[vdW-DF-cx] PbAg2O2 (C2/c, monoclinic), (001) biaxial strain, ε = +1.5%: electron band mass = 0.42 m_e